Calculated properties

Calculations on tetrakis(dimethylamido)hafnium adsorbed on a full inhibitor layer of pivalic acid (bound by tBuCOOH + OH* → C5H9O2* + H2O; 2.8 per nm²), less one molecule per cell, on amorphous SiO$_2$ surface with an OH density of 4.1 nm⁻² (A = 1.45 nm², P = 10 Pa) with transition-state theory on optB88-vdW//r2SCAN+rVV10 (remark: not checked against measurements; one patch of a glass that a learned potential made; the slab has a lower form; with estimated vibrations) yield a log10 θ$_{mol}$,eq (fractional, non-reactive) at 250 °C of -3.4. With transition-state theory on optB88-vdW//r2SCAN+rVV10, we obtain for tetrakis(dimethylamido)hafnium adsorbed on amorphous Si$_3$N$_4$ with 4.3 NH$_2$ and 4.3 NH per 100 Å² of surface (A = 1.16 nm², P = 10 Pa) (remark: not checked against measurements; one patch of a glass that a learned potential made; the adsorbed molecule has a nearly broken bond; the slab has a lower form) a log10 θ$_{mol}$,eq (fractional, non-reactive) at 250 °C of -8.5. Calculations on MoCl5 adsorbed on a full inhibitor layer of bis(dimethylamino)dimethylsilane (bound by SiMe2(NMe2)2 → SiC6H17N2* + ½ H2; 1.9 per nm²) on bare Ru(0001) (1.57 nm² cell, gas at 10 Pa) with transition-state theory on optB88-vdW//r2SCAN+rVV10 (remark: not checked against measurements; the adsorbed precursor is ionized, so this holds only at about one per cell; with estimated vibrations) yield a log10 θ$_{mol}$,eq (fractional, non-reactive) at 400 °C of 0.0. With transition-state theory on rev-vdW-DF2//r2SCAN+rVV10, we obtain for HfCl4 adsorbed on a full inhibitor layer of ethanol (bound by EtOH + OH* → C2H5O* + H2O; 5.9 per nm²), less one molecule per cell, on amorphous HfO2 with 6.7 OH per nm² (1.19 nm² cell, gas at 10 Pa) (remark: not checked against measurements; it binds more strongly between the inhibitors; one patch of a glass that a learned potential made; rates may be too high at low temperature; with estimated vibrations) a log10 θ$_{mol}$,eq (fractional, non-reactive) at 250 °C of -8.5. With transition-state theory on rev-vdW-DF2//r2SCAN+rVV10, we obtain for Mo(C6H6)2 adsorbed on a full inhibitor layer of (dimethylamino)trimethylsilane (bound by SiMe3(NMe2) + H* → SiC3H9* + C2H7N; 2.7 per nm²) on amorphous Al$_2$O$_3$ surface with an OH density of 7.2 nm⁻² (A = 1.11 nm², P = 10 Pa) (remark: not checked against measurements; a structure isn't fully relaxed; one patch of a glass that a learned potential made; the slab has a lower form; with estimated vibrations) a log10 θ$_{mol}$,eq (fractional, non-reactive) at 250 °C of -8.1. Calculations on methanethiol adsorbed on clean (100) surface of TiN (A = 1.16 nm², P = 10 Pa) with transition-state theory on r2SCAN+rVV10 (remark: not checked against measurements) yield a log10 θ$_{mol}$,eq (fractional, non-reactive) at 250 °C of -4.9. With transition-state theory on optB88-vdW//r2SCAN+rVV10, we obtain for tetrakis(tert-butoxo)hafnium adsorbed on a full inhibitor layer of trimethoxy(propyl)silane (bound by Si(nPr)(OMe)3 → SiC5H13O2* + CH2O* + ½ H2; 2.0 per nm²), less one molecule per cell, on W(110) (clean surface) (A = 1.48 nm², P = 10 Pa) (remark: not checked against measurements; the reference layer relaxed to a lower form; with estimated vibrations) a log10 θ$_{mol}$,eq (fractional, non-reactive) at 250 °C of -2.4.